Simulation summary

rev-vdW-DF2//r2SCAN+rVV10 predicts that the etch step Br2(g) → Br (on a further H) + Br (on a further Si), with the surface's Si-Si and Si-H parted, which frees HBr (the first reaction of Br2 near the Si-Si back bond of (*Si)2SiBr2; once the site has reacted with 1 HBr) on Si(111) capped by a monolayer of H, one on each topmost Si (periodic surface cell, 1.15 nm² in area) (remark: not checked against measurements) has an adsorption energy before reaction (negative if bound) of -0.42 eV and a reaction energy with the separated reactants as the zero of energy of -0.10 eV.

rev-vdW-DF2//r2SCAN+rVV10 gives the reaction O-HfCl3* + H2O → O-HfCl2(OH)* + HCl (co-reactant's ligand exchange; following O-H* + HfCl4 → O-HfCl3* + HCl; the grafted Hf is bonded to one O and one OH of the surface) on silanol-terminated SiO2(101) in the α-cristobalite structure, αOH = 4.9 OH/nm² (single silanols only) (slab model with a 1.63 nm² lateral cell) (remark: not checked against measurements) an adsorption energy before reaction (negative if bound) of -0.92 eV, an E(separated products) − E(separated reactants) of 0.23 eV, an overall reaction energy at the best site found, separated reactants to separated products of 0.19 eV, an E_rxn with the gaseous product still adsorbed, relative to the separated reactants of 0.03 eV and an E_des of the gaseous product of 0.20 eV.

RPBE//r2SCAN+rVV10 predicts that the etch step HF(g) → F (on 3 Nb) + H (on 3 Nb) (HF breaking its H-F bond) on bare Nb(110) (1.23 nm² cell) (remark: not checked against measurements) has an adsorption energy before reaction (negative if bound) of -0.06 eV and a reaction energy with the separated reactants as the zero of energy of -1.89 eV.

RPBE//r2SCAN+rVV10 gives the ligand transfer F* + Hacac → acac* + HF, which hands acac to a top Al atom (originally bonded to 4 F and 2 O) on amorphous AlOF (1.39 nm² cell) (remark: not checked against measurements; one site of one small amorphous model; the starting site has a lower form) an adsorption energy before reaction (negative if bound) of -0.03 eV and a ΔEr between separated reactants and separated products, surface in its lowest-lying structure found of 0.26 eV.

rev-vdW-DF2//r2SCAN+rVV10 predicts that the ligand transfer F* + BCl3 → Cl* + BFCl2, which hands Cl to a top Al atom (originally bonded to 2 O and 2 F) on amorphous Al2O3 surface with an F coverage of 7.2 nm⁻² (periodic surface cell, 1.11 nm² in area) (remark: not checked against measurements; one patch of a glass that a learned potential made; the surface is metastable, as it has a lower form) has an adsorption energy before reaction (negative if bound) of -0.40 eV, an energy of reaction between the separated reactants and the separated products of -0.31 eV, an energy change from the separated reactants to the products as adsorbed, desorption not included of -0.71 eV and a desorption energy (E_des) of the gas-phase product of 0.40 eV.

r2SCAN+rVV10 gives the reaction RuO4 → RuO3* + O* (dissociative adsorption) on adsorbate-free Cu(111) (slab model with a 0.88 nm² lateral cell) (remark: not checked against measurements) an adsorption energy before reaction (negative if bound) of -3.62 eV and a reaction energy relative to the separated reactants, product at the best site found of -3.25 eV.

r2SCAN+rVV10 predicts that the etch step *AlF2 + HF(g) → *AlF2-F + H (on 1 N) (HF splitting its H-F bond) on AlN(0001), with three F for every four top Al atoms (simulation box with 1.00 nm² in-plane area) (remark: not checked against measurements; the polar slab has an unscreened field) has a reactant adsorption energy (negative if bound) of -1.76 eV.

HSE06-D3(BJ)//r2SCAN+rVV10 predicts that the reaction GeH4(g) + Cl* → H* + GeH3Cl(g) (exchange with a surface group; the two bonds swap partners) at a surface Si atom on Cl-covered pseudomorphic Si0.75Ge0.25(001)-2×1 with the in-plane lattice of Si, film strain −1.0% (slab model with a 2.36 nm² lateral cell) (remark: not checked against measurements; one random arrangement of the alloy) has an adsorption energy before reaction (negative if bound) of -0.17 eV, an E(separated products) − E(separated reactants) of 0.27 eV, an E_rxn with the gaseous product still adsorbed, relative to the separated reactants of 0.13 eV and an E_des of the gaseous product of 0.14 eV.